First-principles data

Cr<sub>Hf</sub> in monoclinic hafnia (#14) (-1 charge state with 3 unpaired e⁻) was studied in r2SCAN, where its separation between chromium and its 7th closest neighboring oxygen atom equals 2.71 Å and its bond-stretching force constant k between Cr and its 7th closest O atom equals -1.4 eV/Å².